Calculated properties

the reaction AlClF* → AlF* + Cl* on Al-terminated Al3Ta(110)
functional: optB88-vdW//rev-vdW-DF2
remark: the same calculation in rev-vdW-DF2 missed its lab check
Ea from the adsorbed reactant: 0.72 eV

N on O's site in amorphous InGaZnO4, at an O site originally bonded to Ga at 1.83 Å, Zn at 1.93 Å, Zn at 1.96 Å, Fermi level at the conduction band minimum, against ½N2 and ½O2
functional: HISS
remark: a learned potential made the glass; not checked against measurements, and a related check on crystals missed; one site in one model; includes a lasting rearrangement of the glass
formation energy of the defect in the +1 charge state: 6.54 eV